DFT results

formula & system & theory & remark & core-level F 1s binding energy (from the vacuum level of the adsorbate-free surface, calibrated to one measured line) [eV] \\
\hline
fluorinated ($\bar{1}$11) surface of monoclinic HfO$_{2}$ with 18.3 F atoms per nm² & F atom (bonded to W; F-W 1.83 Å; one of 4 alike) of intact adsorbed WF6, coverage 0.76 per nm² & r2SCAN ΔSCF on r2SCAN+rVV10 geometries & its lab check passed, but had no case like this; the surface is metastable, as it has a lower form; a bond of the surface opens & 693.27 \\